Calculated properties

We ran SevenNet-l3i5 (machine-learned potential) on Cd4Zn3S6Se [R3m] (-0.5% biaxial strain in the (0001) plane) and found that its strain energy per atom is 0.352 meV/atom and its mean biaxial stress (tension positive) is -0.471 GPa.
When La2MoWN6 [Pm] is calculated with DD-r2SCANH, the computed band-gap energy is 1.31 eV.
We ran TPSS on VSn2Se4Te2 [C2/m] (remark: not the ground state; doubtful: it includes the strain energy of another functional's geometry) and found that its E_form is -0.35 eV per atom.
We ran BEEF-vdW on Co3PtN [Pm-3m] and found that its magnetization M is 1.05 μ_B/atom.
When AuAlS2 [C2/c] (-1.5% biaxial strain in the (001) plane) is calculated with PBEsol+D3, the strain energy per atom is 3.527 meV/atom and the mean biaxial stress (tension positive) is -1.954 GPa.
We ran PET-MAD-S 1.6 (machine-learned potential) on Ta2ZnGa3 [R-3m] and found that its bulk modulus K is 164 GPa.
When TaMoN2 [Pmm2] is calculated with DFT (PBEsol) (remark: without LO-TO splitting), the top zone-centre optical mode is 620 cm^-1.
We ran DFT (PBEsol) on BiSbNb2O8 [Cm] and found that its E_form is -2.14 eV per atom.